Within r2SCAN meta-GGA, W solute at the Σ9 (221)[1-10] STGB in bcc Mo (solute in place of Mo, solute density per area 3.36 nm⁻²) (remark: the solute's site lies off the boundary plane) is found to have a minimum W-Mo distance of 2.72 angstrom, a q_Bader(W solute) of -0.15 e and an expansion normal to the boundary relative to the clean boundary of 0.00 angstrom.